Calculated properties

Task: estimate the PBEsol result for Cu1 Ga1 Hg2 S1 Se3 (P1, #1).
Answer: formation energy -0.35 eV/atom

Task: estimate the SevenNet-0 (machine-learned potential) result for O7 Sb2 Zn2 (C2/m, #12).
Answer: formation energy -1.33 eV/atom

Task: estimate the HSE06 result for Cu1 Hf2 N1 Zr1 (P4/mmm, #123).
Answer: formation energy -0.72 eV/atom

Q: What does r2SCAN+SOC give for C2 Hf4 P1 Zn1 (P6̄m2, #187)?
A: The formation energy is -0.93 eV/atom.